compound; case; functional; remark; lattice relaxation energy in charge state -1, starting from the relaxed structure of charge state 0 [eV]; electron–phonon coupling strength (Huang–Rhys factor) in charge state -1, from the geometry of charge state 0
diamond-cubic Ge; Al_Ge-N_Ge pair, total magnetization (μB): 0 for q = 0, 1 for q = -1; HISS; "one charge is never the lowest (negative U); from an extrapolated curve; such values missed their lab check"; 0.49; 37